Simulation summary

harmonic transition-state theory on RPBE//rev-vdW-DF2 gives *N₂H₄ → *NH₂NH + *H on C₂H₅*-precovered Ru(0001), 5.9 C₂H₅* nm⁻² (in-plane cell area 1.02 nm²) (remark: the reactant is unbound in this method, so this means little) a log10(k1/s⁻¹), forward step, T = 200 °C of 8.5, a log10(k1/s⁻¹), forward step, T = 300 °C of 9.4 and a log10(k1/s⁻¹), forward step, T = 400 °C of 10.0.
harmonic transition-state theory on rev-vdW-DF2 predicts that the dissociation of Mo(acac)3* into Mo(acac)2* and acac* on Mo(110) with 9.1 preadsorbed O atoms per nm² (1.75 nm² cell, acac: acetylacetonate) (remark: this method missed its lab check on clean surfaces' barriers; a lower path may have been missed; may be too fast, as any rise to the separated fragments isn't counted) has a log10(k1/s⁻¹), forward step, T = 200 °C of 10.7, a log10(k1/s⁻¹), forward step, T = 300 °C of 11.1, a log10(k1/s⁻¹), forward step, T = 400 °C of 11.4 and a log10 γ (reaction probability per gas-phase collision with the surface, no blocking by the layer, 300 °C) of 0.0.
harmonic transition-state theory on rev-vdW-DF2 gives the reaction Hf(cyclo[CCHCHCHCH])Cl3* → HfCl3* + cyclo[CCHCHCHCH]* on Si-terminated HfSi(210) (axes b < c < a) (remark: this method missed its lab check on barriers; an adsorbate's ring lies on the surface, and has nearly left its metal; the saddle has no imaginary mode on a rigid slab) a log10(k1/s⁻¹), forward step, T = 200 °C of 9.3, a log10(k1/s⁻¹), forward step, T = 300 °C of 9.9 and a log10(k1/s⁻¹), forward step, T = 400 °C of 10.3.
harmonic transition-state theory on r2SCAN+rVV10//rev-vdW-DF2 predicts that the reaction CoCl2* + Al* → AlCl* + CoCl* on Al/Co-terminated CoAl(110) precovered with 14.3 Al per nm² (in-plane cell area 0.91 nm²) (remark: the same calculation in rev-vdW-DF2 missed its lab check on clean surfaces' barriers; an adsorbed state may be short-lived; it may split as it lands; the barrier may be too low, as DFT didn't follow the whole path; DFT didn't follow the whole path; the slab's lower magnetic state isn't used; may be too fast, as any rise to the separated fragments isn't counted) has a log10 of the forward rate coefficient in s⁻¹ per surface site at 200 °C, for unit coverages of the reactants of 10.4, a log10 of the forward rate coefficient in s⁻¹ per surface site at 300 °C, for unit coverages of the reactants of 10.8 and a log10 of the forward rate coefficient in s⁻¹ per surface site at 400 °C, for unit coverages of the reactants of 11.1.
harmonic transition-state theory on RPBE//rev-vdW-DF2 predicts that the reaction Ru(dmbd)(CO)2* → Ru(dmbd)(CO)* + CO* on Al/Ru-terminated RuAl(110) (dmbd: 2,3-dimethylbutadiene) has a log10(k1/s⁻¹), forward step, T = 200 °C of 11.5, a log10(k1/s⁻¹), forward step, T = 300 °C of 11.8, a log10(k1/s⁻¹), forward step, T = 400 °C of 12.1 and a log10 of the backward rate constant in site⁻¹ s⁻¹ at 300 °C and unit coverages of 4.9.
harmonic transition-state theory on rev-vdW-DF2 gives the reaction Ir(C2H4)2(Cp)* + O* → Ir(cyclo[CCHCHCHCH])(C2H4)2* + OH* on Ir(100) (remark: this method missed its lab check on barriers; a lower minimum lies just before the saddle; DFT didn't follow the whole path) a log10 of the forward rate coefficient in s⁻¹ per surface site at 200 °C, for unit coverages of the reactants of 11.6, a log10 of the forward rate coefficient in s⁻¹ per surface site at 300 °C, for unit coverages of the reactants of 11.7 and a log10 of the forward rate coefficient in s⁻¹ per surface site at 400 °C, for unit coverages of the reactants of 11.8.
harmonic transition-state theory on optB88-vdW//rev-vdW-DF2 predicts that MoI₄* + SiH₃* -> MoI₃* + SiH₃I* on Si-terminated Mo₅Si₃ (110) (remark: the same calculation in rev-vdW-DF2 missed its lab check on barriers; only an estimate, as no saddle converged) has a log10 of the forward rate coefficient in s⁻¹ per surface site at 200 °C, for unit coverages of the reactants of 1.7, a log10 of the forward rate coefficient in s⁻¹ per surface site at 300 °C, for unit coverages of the reactants of 3.5, a log10 of the forward rate coefficient in s⁻¹ per surface site at 400 °C, for unit coverages of the reactants of 4.8 and a log10 of the backward rate constant in site⁻¹ s⁻¹ at 300 °C and unit coverages of -4.6.
harmonic transition-state theory on RPBE//rev-vdW-DF2 predicts that the reaction Al(CH₃)₂Cl* + ZrI₄* → Al(CH₃)₂ClI* + ZrI₃* on Al-terminated D023-ZrAl₃(110) (remark: only an estimate, as no saddle converged) has a log10 of the forward rate coefficient in s⁻¹ per surface site at 200 °C, for unit coverages of the reactants of 3.0, a log10 of the forward rate coefficient in s⁻¹ per surface site at 300 °C, for unit coverages of the reactants of 4.9, a log10 of the forward rate coefficient in s⁻¹ per surface site at 400 °C, for unit coverages of the reactants of 6.2 and a log10 of the backward rate constant in site⁻¹ s⁻¹ at 300 °C and unit coverages of 5.5.
harmonic transition-state theory on rev-vdW-DF2 predicts that the reaction NiCp(NO)* → Ni(cyclo[CCHCHCHCH])(NO)* + H* on Ni-terminated δ-Ni2Si(100) (axes b < a < c) precovered with 7.6 H per nm² (in-plane cell area 1.05 nm²) (remark: this method missed its lab check on clean surfaces' barriers; the layer rearranges into a higher form than its reference, and a lower one may exist; the barrier may be too high, as the path starts above the reactants' lowest state; may be too fast, as any rise to the separated fragments isn't counted) has a log10(k1/s⁻¹), forward step, T = 200 °C of -3.2, a log10(k1/s⁻¹), forward step, T = 300 °C of -0.2 and a log10(k1/s⁻¹), forward step, T = 400 °C of 1.9.
harmonic transition-state theory on rev-vdW-DF2 predicts that the reaction SiH3Cl* → SiH3* + Cl* on Co/Si-terminated CoSi(100) precovered with 1.9 (EtCp) per nm² (1.56 nm² cell) (remark: this method missed its lab check on clean surfaces' barriers; it may split as it lands) has a log10(k1/s⁻¹), forward step, T = 200 °C of 9.2, a log10(k1/s⁻¹), forward step, T = 300 °C of 9.8 and a log10(k1/s⁻¹), forward step, T = 400 °C of 10.3.
harmonic transition-state theory on r2SCAN+rVV10//rev-vdW-DF2 gives SiHCl₃* dissociating to SiCl₃* + H* on Ni/Si-terminated NiSi(111) at 1.9 Me-amd/nm² (1.54 nm² cell, Me-amd: N,N'-dimethylacetamidinate) (remark: the same calculation in rev-vdW-DF2 missed its lab check on clean surfaces' barriers; the layer rearranges into a higher form than its reference, and a lower one may exist; the search may have missed a lower arrangement of the layer; may be too fast, as any rise to the separated fragments isn't counted) a log10(k1/s⁻¹), forward step, T = 200 °C of 5.7, a log10(k1/s⁻¹), forward step, T = 300 °C of 6.8 and a log10(k1/s⁻¹), forward step, T = 400 °C of 7.5.
harmonic transition-state theory on optB88-vdW//rev-vdW-DF2 gives the reaction AlH2(N(CH3)3)* → AlH2* + N(CH3)3* on Al-terminated NiAl(100) (remark: the same calculation in rev-vdW-DF2 missed its lab check on barriers; only an estimate, as no saddle converged) a log10(k1/s⁻¹), forward step, T = 200 °C of 4.6, a log10(k1/s⁻¹), forward step, T = 300 °C of 6.2, a log10(k1/s⁻¹), forward step, T = 400 °C of 7.2 and a log10 of the backward rate constant in site⁻¹ s⁻¹ at 300 °C and unit coverages of 5.7.
harmonic transition-state theory on RPBE//rev-vdW-DF2 gives *H₂O₂ + *Cl → *OOH + *HCl on Co(0001) (remark: only an estimate, as no saddle converged; a reactant or product has no intact minimum) a log10 of the forward rate coefficient in s⁻¹ per surface site at 200 °C, for unit coverages of the reactants of -1.8, a log10 of the forward rate coefficient in s⁻¹ per surface site at 300 °C, for unit coverages of the reactants of 0.8 and a log10 of the forward rate coefficient in s⁻¹ per surface site at 400 °C, for unit coverages of the reactants of 2.6.
harmonic transition-state theory on r2SCAN+rVV10//rev-vdW-DF2 predicts that the reaction Rh(EtCp)(cod)* → Rh(cyclo[CH2CH2CHCHCH2CHCHCH])(EtCp)* + H* on Rh(211) precovered with 1.1 (EtCp) per nm² (1.78 nm² cell, cod: 1,5-cyclooctadiene) (remark: the same calculation in rev-vdW-DF2 missed its lab check on clean surfaces' barriers; an adsorbate's ring lies on the surface, and has nearly left its metal; the slab's lower magnetic state isn't used; may be too fast, as any rise to the separated fragments isn't counted) has a log10(k1/s⁻¹), forward step, T = 200 °C of 7.2, a log10(k1/s⁻¹), forward step, T = 300 °C of 8.2 and a log10(k1/s⁻¹), forward step, T = 400 °C of 8.8.
harmonic transition-state theory on RPBE//rev-vdW-DF2 gives the reaction Co(acac)3* → Co(acac)2* + acac* on Si-terminated CoSi2(111) precovered with 4.0 Si per nm² (1.49 nm² cell, acac: acetylacetonate) (remark: DFT didn't follow the whole path; the reactant is unbound in this method, so this means little) a log10(k1/s⁻¹), forward step, T = 200 °C of 10.6, a log10(k1/s⁻¹), forward step, T = 300 °C of 10.9 and a log10(k1/s⁻¹), forward step, T = 400 °C of 11.1.
harmonic transition-state theory on RPBE//rev-vdW-DF2 gives the decomposition of adsorbed SiH₃CH₃ to adsorbed SiH₂CH₃ and adsorbed H on silicon-terminated tetragonal WSi₂(112) with 14.5 extra silicon atoms preadsorbed per square nanometer (in-plane cell area 1.24 nm²) (remark: the surface itself rearranges; the layer rearranges into a lower form than its reference; an adsorbed state may be short-lived; the search may have missed a lower arrangement of the layer) a log10(k1/s⁻¹), forward step, T = 200 °C of 6.3, a log10(k1/s⁻¹), forward step, T = 300 °C of 7.2 and a log10(k1/s⁻¹), forward step, T = 400 °C of 7.8.
harmonic transition-state theory on rev-vdW-DF2 predicts that the reaction AlHI* → AlH* + I* on Al/Cu-terminated θ-CuAl2(101) (remark: this method missed its lab check on barriers) has a log10(k1/s⁻¹), forward step, T = 200 °C of 10.2, a log10(k1/s⁻¹), forward step, T = 300 °C of 10.5, a log10(k1/s⁻¹), forward step, T = 400 °C of 10.7 and a log10 of the backward rate constant in site⁻¹ s⁻¹ at 300 °C and unit coverages of 9.2.
harmonic transition-state theory on r2SCAN+rVV10//rev-vdW-DF2 gives Ta(HI)(NH)I₄* decomposition to Ta(NH)I₄* and HI* over the N-terminated (101̄1) facet of epsilon-TaN (remark: the same calculation in rev-vdW-DF2 missed its lab check on barriers; further bonds break past the saddle) a log10(k1/s⁻¹), forward step, T = 200 °C of 12.2, a log10(k1/s⁻¹), forward step, T = 300 °C of 12.2 and a log10(k1/s⁻¹), forward step, T = 400 °C of 12.3.
harmonic transition-state theory on rev-vdW-DF2 predicts that the reaction Al(CH3)2Cl* → Al(CH3)Cl* + CH3* on Al-terminated γ-TiAl(110) precovered with 4.4 N(CH3)2 per nm² (in-plane cell area 1.37 nm²) (remark: this method missed its lab check on clean surfaces' barriers; may be too fast, as any rise to the separated fragments isn't counted) has a log10(k1/s⁻¹), forward step, T = 200 °C of -2.2, a log10(k1/s⁻¹), forward step, T = 300 °C of -0.1, a log10(k1/s⁻¹), forward step, T = 400 °C of 1.3 and a log10 γ (reaction probability per gas-phase collision with the surface, no blocking by the layer, 300 °C) of -13.0.
harmonic transition-state theory on RPBE//rev-vdW-DF2 gives the reaction Si₂H₆* + F* → SiH₃SiH₂* + HF* on Si/Ti-terminated C54-TiSi₂(131) (axes a < b < c) a log10 of the forward rate coefficient in s⁻¹ per surface site at 200 °C, for unit coverages of the reactants of -9.1, a log10 of the forward rate coefficient in s⁻¹ per surface site at 300 °C, for unit coverages of the reactants of -5.3 and a log10 of the forward rate coefficient in s⁻¹ per surface site at 400 °C, for unit coverages of the reactants of -2.6.
harmonic transition-state theory on RPBE//rev-vdW-DF2 gives the reaction Mo(cyclo[CCHCHCHCH])* → Mo* + cyclo[CCHCHCHCH]* on Mo/N-terminated β-Mo2N(001) (remark: DFT didn't follow the whole path) a log10(k1/s⁻¹), forward step, T = 200 °C of -1.1, a log10(k1/s⁻¹), forward step, T = 300 °C of 1.5, a log10(k1/s⁻¹), forward step, T = 400 °C of 3.4 and a log10 of the backward rate constant in site⁻¹ s⁻¹ at 300 °C and unit coverages of 9.5.
harmonic transition-state theory on RPBE//rev-vdW-DF2 gives the reaction AlCl₂* + CuCl* → AlCl₃* + Cu* on Al/Cu-terminated η2-CuAl(001) (axes b < c < a) (remark: the saddle is only one stage's, and another may be higher; DFT didn't follow the whole path) a log10 of the forward rate coefficient in s⁻¹ per surface site at 200 °C, for unit coverages of the reactants of 11.3, a log10 of the forward rate coefficient in s⁻¹ per surface site at 300 °C, for unit coverages of the reactants of 11.5, a log10 of the forward rate coefficient in s⁻¹ per surface site at 400 °C, for unit coverages of the reactants of 11.7 and a log10 of the backward rate constant in site⁻¹ s⁻¹ at 300 °C and unit coverages of 10.6.
harmonic transition-state theory on optB88-vdW//rev-vdW-DF2 gives the reaction MoCl4* + Si* → MoCl3* + SiCl* on Si-terminated tetragonal MoSi2(112) precovered with 16.9 Si per nm² (1.24 nm² cell) (remark: the same calculation in rev-vdW-DF2 missed its lab check on clean surfaces' barriers; the surface itself rearranges; the layer rearranges into a lower form than its reference; the layer has a lower arrangement that the search missed; may be too fast, as any rise to the separated fragments isn't counted) a log10 of the forward rate coefficient in s⁻¹ per surface site at 200 °C, for unit coverages of the reactants of 7.2, a log10 of the forward rate coefficient in s⁻¹ per surface site at 300 °C, for unit coverages of the reactants of 8.3 and a log10 of the forward rate coefficient in s⁻¹ per surface site at 400 °C, for unit coverages of the reactants of 9.0.
harmonic transition-state theory on rev-vdW-DF2 gives dissociation of adsorbed MoO₂Br₂ into MoO₂Br* and Br* on Si-terminated Mo₃Si(110) bearing 7.4 CH₃ per nm² (in-plane cell area 1.35 nm²) (remark: this method missed its lab check on clean surfaces' barriers; the surface itself rearranges; the layer rearranges into a higher form than its reference, and a lower one may exist; the layer has a lower arrangement that the search missed; may be too fast, as any rise to the separated fragments isn't counted) a log10(k1/s⁻¹), forward step, T = 200 °C of 5.7, a log10(k1/s⁻¹), forward step, T = 300 °C of 6.9 and a log10(k1/s⁻¹), forward step, T = 400 °C of 7.7.